With DFT-PBEsol, we obtain for Hf2 Ni3 Si4 [Cmce] ((001) in-plane biaxial strain of +3%) a N(E) within ~0.4 eV of E_F of 0.419 states/eV per atom, a total energy per atom referenced to zero strain of 23.88 meV per atom and a mean in-plane stress (negative in compression) of 9.181 GPa. With DFT-PBEsol, we obtain for MnNi [Amm2] (+1% uniaxial strain along [010]) (remark: doubtful: the average over energy may be far from the value at the Fermi level itself, and can even change the other way) a N(E) within ~0.4 eV of E_F of 1.261 states/eV per atom. With LAK, we obtain for C3 N4 Ti7 [I4mm] (pressure: 3 GPa) a N(E) within ~0.4 eV of E_F of 0.314 states/eV per atom. With SCAN, we obtain for Al1 Co2 W1 [Fm-3m] (AFM stacking of FM (001) layers) a N(E) within ~0.4 eV of E_F of 0.538 states/eV per atom and a largest atomic spin magnetic moment of 1.188 μB. Calculations on Ga2NAs [Cm] (+1% biaxial strain in the (001) plane) with r²SCAN+D4 yield a N(E) within ~0.4 eV of E_F of 0.052 states/eV per atom. With r²SCAN+rVV10, we obtain for S3 Se5 Ta2 W2 [P3m1] (in the W2Ti2S3Se5 lattice) a N(E) within ~0.4 eV of E_F of 0.332 states/eV per atom. Calculations on TiNi4As2 [P42/mnm] (+3% uniaxial strain along [110], other dimensions held) with DFT-PBEsol yield a N(E) within ~0.4 eV of E_F of 0.840 states/eV per atom, a total energy per atom referenced to zero strain of 8.473 meV per atom and a σ_uniaxial (tensile > 0) of 7.127 GPa. Calculations on C1 Nb6 P5 [P2/m] with DFT (LDA) yield a N(E) within ~0.4 eV of E_F of 0.583 states/eV per atom. Calculations on Ca1 Ce1 Cu1 O4 [Aem2] ((001) in-plane biaxial strain of -0.5%) with DFT (LDA) yield a N(E) within ~0.4 eV of E_F of 0.363 states/eV per atom, a total energy per atom referenced to zero strain of 0.529 meV per atom and a mean in-plane stress (negative in compression) of -1.173 GPa. Calculations on HfVO4 [P21/c] with DFT-PBEsol yield a N(E) within ~0.4 eV of E_F of 0.420 states/eV per atom and a largest atomic spin magnetic moment of 0.987 μB. Calculations on TaReS2Te2 [Imm2] (+3% biaxial strain in the (010) plane, other dimensions held) with DFT-r2SCAN yield a N(E) within ~0.4 eV of E_F of 0.479 states/eV per atom, a total energy per atom referenced to zero strain of 18.76 meV per atom and a mean in-plane stress (negative in compression) of 4.036 GPa. With DFT-PBEsol, we obtain for Cr2 Mn1 Sb3 [P-3m1] a N(E) within ~0.4 eV of E_F of 0.635 states/eV per atom, a spin polarization near the Fermi level of 6.71 % and a largest atomic spin magnetic moment of 2.772 μB. With DFT-PBEsol, we obtain for Co6 Li1 P4 [P-6m2] a N(E) within ~0.4 eV of E_F of 0.562 states/eV per atom. Calculations on chromium monosilicide (CrSi) [P63/mmc] (AFM stacking of FM (11-20) layers) with DFT-PBE yield a N(E) within ~0.4 eV of E_F of 0.826 states/eV per atom, a largest atomic spin magnetic moment of 1.375 μB and an energy difference ΔE relative to the ferromagnetically initialised solution of 20.32 meV per Cr atom. With rev-vdW-DF2, we obtain for In1 Li1 O1 [C2/m] (pressure: 2 GPa) a N(E) within ~0.4 eV of E_F of 0.136 states/eV per atom. Calculations on TiTaNb5N7 [I4mm] (at 4 GPa) with DFT-PBEsol yield a N(E) within ~0.4 eV of E_F of 0.440 states/eV per atom.